Simulation summary

According to DFT-PBEsol, the (010) surface of HfSiO4 in Cmmm (9.8 Å film) has an electron affinity of 5.80 eV.
At the PBE0@PBE level, a two-dimensional crystal of W2S3Se in P2/m (2 layers) shows an electron affinity of 3.01 eV.
According to rev-vdW-DF2, a two-dimensional crystal of Mo2S3Se in C2/m (1 layer) (remark: doubtful) has an electron affinity of 4.09 eV.
At the HSE06@PBE level, MgZnO2 (010) in Pmc2_1 (5.7 Å film) shows an electron affinity of 3.79 eV.
According to DFT (LDA), a two-dimensional crystal of Pt4SSe7 in Pm (1 layer) (remark: doubtful) has an electron affinity of 4.63 eV.
At the r²SCAN+D3(BJ) level, a two-dimensional crystal of HfSeTe in P3m1 (1 layer) shows an electron affinity of 4.70 eV.
According to DFT (LDA), a sheet of TiS3 in P21/m (2 layers) has an electron affinity of 5.42 eV.
At the DFT-PBEsol level, a sheet of GeS (remark: doubtful: it relaxed to a cell whose proportions differ from the given one's by over 8%) shows an electron affinity of 3.34 eV.
According to DFT (LDA), the (11-20) surface of Ga3AlN4 in P3m1 (6.3 Å film) has an electron affinity of 4.18 eV.
At the DFT-PBE level, the (100) surface of θ-Al2O3 in C2/m (17.4 Å film) shows an electron affinity of 2.57 eV. Measurements on Al2O3 (phase not stated) find an electron affinity of 1.35 eV.
At the DFT-r2SCAN level, Cs4PBr (11-20) in R-3m (6.2 Å film) shows an electron affinity of 1.33 eV.
According to rev-vdW-DF2, a sheet of HfSSe in P2/m (3 layers) has an electron affinity of 5.43 eV.
At the DFT (LDA) level, BiSb3S2Te4 (010) in Cm (8.3 Å film) shows an electron affinity of 4.29 eV.
At the DFT-HSE06 level, the (110) surface of antifluorite K2O in Fm-3m (4.5 Å film) shows an electron affinity of 1.21 eV.
At the DFT-PBEsol level, Sr3As4 (010) in Fdd2 (8.9 Å film) shows an electron affinity of 2.67 eV.
At the DFT-PBEsol level, the (010) surface of BaNCSCl in P21/m (4.6 Å film) shows an electron affinity of 2.35 eV.